Calculated properties

Compound & Symmetry & System & Theory & Remark & Result \\
\hline
HfAs & Cmcm & - & r2SCAN+SOC & doubtful: it includes the strain energy of another functional's geometry & formation enthalpy -1.07 eV per atom \\
MgZr$_2$In & P4/mmm & lead substituting for magnesium (PbMg), 1 in 8 & PET-OMat-S (machine-learned potential) & - & energy of substitution -0.14 eV \\
Cr2RhN & R3m & (11-20) surface, 8.0 Å film & DFT-HSE06 & - & computed E$_g$ 0.00 eV \\
TaCo$_3$Al$_2$ & P4/mmm & - & HSE12s & - & computed E$_g$ 0.00 eV \\
CsKPdH$_2$ (110) & I4mm & 9.0 Å film & DFT-HSE06 & - & VBM depth below vacuum 3.31 eV \\
MgSnGe$_2$O$_6$ & R3 & - & DFT-HSE06 & - & computed minimum direct band gap 4.045 eV; hole effective mass m$_h$* harmonically averaged over directions 0.852 m_0 \\
BiSF & Pnma & antimony substituting for bismuth (SbBi), 1 in 8 & HISS & - & computed largest E$_g$ near the Fermi energy 2.835 eV; computed ε(lowest unoccupied) − ε(highest occupied) 2.835 eV \\
PrCuSb$_2$ & P4/nmm & - & DFT-PBEsol & - & density of states within about 0.2 eV of the Fermi energy 2.502 states/eV per atom; spin polarization P close to the Fermi level 85.66 %; maximum spin magnetic moment on a single atom 1.909 μ_B \\